{"formula": "monoclinic Co2NiPtSi8", "sg": "P2/m", "xc": "DFT-PBE", "mean interatomic distance between nickel and its 8 nearest neighbouring atoms [Å]": 2.371, "mean interatomic distance between platinum and its 8 nearest neighbouring atoms [Å]": 2.478}